formula & method & remark & log10 of the doping limit per cm³ \\
\hline
SnS (dopant: Na, doping density: 10^18.41/cm³, growth: 500 °C at anion share 1) & VASP (PBEsol with hybrid band edges) & in holes, at the solubility limit & 20.23 \\
aluminum-doped 4H-SiC with a doping concentration of 10^18.85 cm⁻³, grown at 1550 °C, an anion share of 1 and a hydrogen pressure of 10^−1 bar & VASP (PBEsol with hybrid band edges) & hydrogen from H2 or its compound with the anion, whichever gives it the lower chemical potential; in holes, at the solubility limit & 16.92 \\
GaS with 25% GaSe, doped with 10^17.3 cm⁻³ Cd and 10^19.5 cm⁻³ Te, grown at 900 °C with anion share 0.85 and 10^0 bar of hydrogen & VASP (PBEsol with hybrid band edges) & hydrogen from H2 or its compound with the anion, whichever gives it the lower chemical potential; in holes, at the solubility limit & 11.15 \\
BP, doped with 10^18 cm⁻³ Be, grown at 900 °C with anion share 0.5 and 10^−1 bar of hydrogen, annealed at 700 °C & our DFT code (r2SCAN) & in holes, at the solubility limit & 18.38 \\
Ga- and Sn-doped GeSi (50% Si, [Ga] = 10^19.85 cm⁻³, [Sn] = 10^20 cm⁻³) grown at 900 °C & VASP (PBEsol with hybrid band edges) & in holes, at the solubility limit & 20.23 \\
Ge, doped with 10^20.21 cm⁻³ B, grown at 450 °C & VASP (PBEsol with hybrid band edges) & in holes, at the solubility limit & 17.44 \\
825 °C-grown Ge with 10^20.08/cm³ Ga doping & VASP (PBEsol with hybrid band edges) & in holes, at the solubility limit & 20.61 \\
ZnTe (dopant: P, doping density: 10^18.3/cm³, growth: 625 °C at anion share 0.4) & our DFT code (r2SCAN) & in holes, at the solubility limit & 19.70 \\
ZnTe (dopant: As, doping density: 10^18.35/cm³, growth: 950 °C at anion share 0.25) & our DFT code (r2SCAN) & in holes, at the solubility limit & 20.41 \\
CdTe–ZnTe alloy (50% ZnTe) doped with P to 10^20 cm⁻³, grown at 650 °C, anion share 0 and a hydrogen partial pressure of 10^−1 bar, with a post-growth anneal at 400 °C & VASP (PBEsol) & in holes, at the solubility limit & 19.61 \\
GaAs, doped with 10^19.8 cm⁻³ Zn, grown at 695 °C with anion share 0.9 & VASP (PBEsol with hybrid band edges) & in holes, at the solubility limit & 19.82 \\
GaSe (dopant: Mg, doping density: 10^17.45/cm³, growth: 750 °C at anion share 1) & our DFT code (r2SCAN) & in holes, at the solubility limit & 16.20 \\
SnSe co-doped with 10^20 cm⁻³ Na and 10^19.4 cm⁻³ Pb and grown at 300 °C with an anion share of 1 & VASP (PBEsol with hybrid band edges) & in holes, at the solubility limit & 19.42 \\
GaSb doped with zinc (10^19.65 cm⁻³) and tellurium (10^17.55 cm⁻³) and annealed at 400 °C following growth at 600 °C in 10^−1 bar of hydrogen with anion share 1 & VASP (PBEsol with hybrid band edges) & in holes, at the solubility limit & 20.41 \\
WS2 (dopant: Nb, doping density: 10^20.7/cm³, growth: 1100 °C at anion share 0.9) & VASP (PBEsol with hybrid band edges) & in holes, at the solubility limit & 20.57 \\
SnSe (dopant: Na, doping density: 10^19.45/cm³, growth: 550 °C at anion share 1) & our DFT code (r2SCAN) & in holes, at the solubility limit & 20.47 \\
CdTe (dopant: Na, doping density: 10^17/cm³, growth: 700 °C at anion share 0.1) & VASP (PBEsol) & in holes, at the solubility limit & 8.775 \\
hexagonal 4H-SiC with Al at a doping level of 10^18.6 cm⁻³ (growth conditions: 1600 °C, anion share 1) & VASP (PBEsol) & in holes, at the solubility limit & 19.63 \\
MoS2 (dopant: Nb, doping density: 10^18.3/cm³, growth: 480 °C at anion share 0) & our DFT code (r2SCAN) & in holes, at the solubility limit & 18.90 \\
InAs–GaAs alloy (47% GaAs) doped with Zn to 10^16.1 cm⁻³, grown at 500 °C, anion share 0.2 and a hydrogen partial pressure of 10^−1 bar, with a post-growth anneal at 400 °C & VASP (PBEsol) & in holes, at the solubility limit & 19.94 \\
GaAs–GaSb alloy (50% GaSb) doped with Zn to 10^18.17 cm⁻³, grown at 600 °C, anion share 0.6 and a hydrogen partial pressure of 10^−1 bar, with a post-growth anneal at 400 °C & VASP (PBEsol with hybrid band edges) & in holes, at the solubility limit & 20.00 \\
GaSb–GaAs alloy (45% GaAs) doped with Zn to 10^17.8 cm⁻³, grown at 450 °C, anion share 0.5 and a hydrogen partial pressure of 10^−1 bar, with a post-growth anneal at 450 °C & HSE (33% exact exchange) defect energies in mass action & in holes, at the solubility limit & 19.87 \\
BP–BAs alloy (40% BAs) doped with Be to 10^18.5 cm⁻³, grown at 900 °C, anion share 0.25 and a hydrogen partial pressure of 10^−3 bar, with a post-growth anneal at 575 °C & VASP (PBEsol with hybrid band edges) & in holes, at the solubility limit & 18.63 \\
AlAs (dopant: Be, doping density: 10^19.5/cm³, growth: 900 °C at anion share 0.65) & our DFT code (r2SCAN) & in holes, at the solubility limit & 20.00 \\
Zn-doped (10^19.7 cm⁻³) GaSb alloyed with 20% GaAs and grown at 550 °C with an anion share of 0.42 & VASP (PBEsol with hybrid band edges) & in holes, at the solubility limit & 19.99 \\
ZnTe co-doped with 10^18.8 cm⁻³ P and 10^17.5 cm⁻³ S and grown at 900 °C with an anion share of 0.1 & VASP (PBEsol with hybrid band edges) & in holes, at the solubility limit & 19.24 \\
As-doped (10^17.6 cm⁻³) CdTe alloyed with 20% ZnTe and grown at 520 °C with an anion share of 0.2 & HSE (33% exchange) defect energies with mass action & in holes, at the solubility limit & 17.66 \\
MoSe2 (dopant: Ti, doping density: 10^20.52/cm³, growth: 1100 °C at anion share 0.8) & VASP (PBEsol with hybrid band edges) & in holes, at the solubility limit & 17.52 \\
Mg-doped (10^17.9 cm⁻³) GaAs alloyed with 40% GaP and grown at 1000 °C with an anion share of 0.7 & VASP (PBEsol with hybrid band edges) & in holes, at the solubility limit & 18.90 \\
Ge with 30% Si, doped with 10^19.5 cm⁻³ Ga, grown at 900 °C & VASP (PBEsol) & in holes, at the solubility limit & 20.84 \\
850 °C-grown Si with 10^20.04/cm³ Ga doping & VASP (PBEsol with hybrid band edges) & in holes, at the solubility limit & 19.35 \\
1200 °C-grown Si with 10^19.55/cm³ B doping & VASP (PBEsol) & in holes, at the solubility limit & 20.22 \\